formula	symmetry	case	method	remark	result
initially bare Mo(100), after adsorbing 7.6 Cl per nm²	-	removal of one surface atom as MoCl4(g), 0.79 nm² cell	RPBE//r2SCAN+rVV10	not checked against measurements; an upper bound; r2SCAN+rVV10's magnetism here may be an artefact	energy cost of removal at the easiest site found, with any ligands abstracted from the surface 5.75 eV
amorphous In-Ga-O with In:Ga = 3:1	-	O atom (bonded to 2 In and 1 Ga at 1.80 to 2.34 Å), quenched, defect-free, sample ID 3	r2SCAN with semicore states	such values missed their lab check; a learned potential made the glass	¹⁷O NMR quadrupolar coupling parameter C_Q 5.96 MHz
the reaction BHOC(CF3)(CHC(CF3)(O))* → BOC(CF3)(CHC(CF3)(O))* + H* on Ru(0001)	-	-	rev-vdW-DF2	this method missed its lab check	activation barrier relative to the adsorbed reactant 0.20 eV
amorphous SiO2	-	one Ne atom, at one cell's bottleneck, in a ring of 9 Si and 9 O atoms, centred 2.22 Å from the nearest atom of the undisturbed glass, closest contact Ne to O 2.41 Å	rev-vdW-DF2 on r2SCAN+rVV10 geometries	not checked against measurements; a learned potential made the glass	permeation barrier (highest point on the lowest-barrier path through the glass, relative to the free gas) 0.46 eV; bottleneck energy of the easiest diffusion path through the glass, relative to the most stable site 0.53 eV
indium gallium zinc oxide (InGaZnO4)	P2/m, monoclinic	Va_{O}–Va_{Zn}, row-wise ordering of Ga and Zn, pseudo-C1 defect with charge q = +1 and electron spin S = 1/2, O lattice site with a coordination shell of 2 Ga and 2 Zn at ⟨d⟩ = 1.99 Å	PBEsol on HSE06 geometries	-	summed spin population Σρ(Ga) -0.01 electrons; summed spin population Σρ(In) -0.01 electrons; summed spin population Σρ(O) 0.97 electrons; summed spin population Σρ(Zn) 0.05 electrons
β-Si3N4	P63/m	Pt on Si's site, net spin 1 μB at charge -3 and 0 μB at charge -4	r2SCAN	an unsure charge correction; such energies were too low in their lab check	vertical optical emission energy, conduction band to defect, charge -3 before capture 0.25 eV; vertical excitation energy from the defect level to the CBM, initial charge state -4 2.36 eV; vertical emission energy for recombination of a valence band hole with the defect in charge state -4 2.63 eV; vertical optical ionization energy, hole to the valence band, initial charge state -3 4.74 eV
baddeleyite-type hafnium(IV) oxide	-	Mn_{Hf} center, charge -1, spin 2, about C1 symmetry, nucleus: O with 1 Mn at 1.88 Å and 2 Hf at 2.05 to 2.12 Å, 1.88 Å from the atom with the most spin	PBEsol on HSE06 geometries	-	isotropic part of the ¹⁷O hyperfine tensor 0.62 MHz; anisotropic ¹⁷O hyperfine coupling constant b (A∥ = a + 2b) 2.04 MHz; ¹⁷O quadrupole coupling constant -3.10 MHz; Voronoi spin population of the atom 0.040 electrons
HN(CH3)2 on the Si-terminated (111) surface of NiSi2	-	-	rev-vdW-DF2	this method missed its lab check	energy of adsorption (negative = exothermic) -1.17 eV; formation energy relative to CH4(g), NH3(g) and H2(g) 0.72 eV
diamond cubic elemental silicon	Fd-3m, cubic	Mn_{Si} center, charge -2, spin 5/2, about Td symmetry, nucleus: Si with 3 Si at 2.33 Å and 1 Mn at 2.43 Å, 2.43 Å from the atom with the most spin, mean of 4 alike	PBEsol on HSE06 geometries	the isotropic part lacks core polarization	isotropic part of the ²⁹Si hyperfine tensor 17.6 MHz; anisotropic ²⁹Si hyperfine constant b (A∥ = a + 2b) -0.52 MHz
hexagonal boron nitride	-	Va_{B}–H_{i}, at the measured lattice, charge -1, C2v symmetry, local vibrational mode: the only one, mainly a stretch of N-H	PBEsol	-	harmonic frequency 3080 cm^-1
the gas-phase oxygen transfer Co(CO)3 + N2O → CoO(CO)3 + N2	-	-	ωB97M-V//ωB97X-D3(BJ)	this method missed its lab check on activation energies; a lower saddle may exist	298 K activation enthalpy along the spin-quartet route from the free reactants 116.7 kJ/mol
PbTiO3(001) thin-film capacitor (polar tetragonal P4mm phase) with TiN(001) electrodes at zero bias (short circuit)	-	16 cation planes thick, ending in TiO2 below and PbO above, rock-salt TiN strained to fit the film, abrupt single-domain model	RPBE on r2SCAN+rVV10 geometries	not checked against measurements; the electrode is strained by up to 8.1%	energy of the up-polarized state relative to the down-polarized state 1.22 J/m²
N-Si2 dangling bond near the polar Al0.25Ga0.75N/Si3N4 interfaces	-	3.3 Å into the amorphous Si3N4 from interface 1, the metal face, (0001), of Al0.25Ga0.75N against Si3N4, total charge 0, reaction: N• + H2 → N-H + H	HISS	one path at one site in one model; not checked against measurements	ΔE_IS vs. DB⁰ + H2(g) 0.44 eV; energy at the top of the minimum-energy path relative to the unreacted neutral dangling bond and isolated H2 0.80 eV; FS energy referenced to the separated reactants, neutral dangling bond and gas-phase H2 -0.17 eV; reaction energy at infinite separation of reactants and products -0.34 eV
rutile SnO2	P42/mnm	F on O's site, charge +1	r2SCAN	-	d_NN(F–Sn) 2.18 angstrom; F–Sn stretching force constant for the nearest Sn atom 2.1 eV/Å²; d(F–Sn) for the 2nd–3rd nearest Sn atoms 2.21 angstrom; bond-stretching force constant between fluorine and each of its 2nd to 3rd closest tin atoms 1.7 eV/Å²; d_NN(F–O) 2.59 angstrom; F–O stretching force constant for the nearest O atom 3.5 eV/Å²
amorphous indium gallium zinc oxide with an atomic ratio of In:Ga:Zn = 5:1:6	-	In atom (bonded to 7 O; 3.91 Å from the defect) at an O vacancy holding two H (charge +2; as one H on metal and a hydroxyl; the missing O was bonded to 1 In and 3 Zn; nearest metals Zn at 1.8 Å, In at 2.0 Å, Zn at 2.4 Å, Zn at 2.4 Å and In at 3.6 Å)	LAK on r2SCAN geometries	such values missed their lab check, which had only other elements; a learned potential made the glass; includes a lasting rearrangement of the glass	indium-115 quadrupolar coupling C_Q 182 MHz
Si2ON2	Cmc21	Re on Si's site	r2SCAN with HSE06 band edges	a further charge may be stable	highest thermodynamically stable charge state 2 e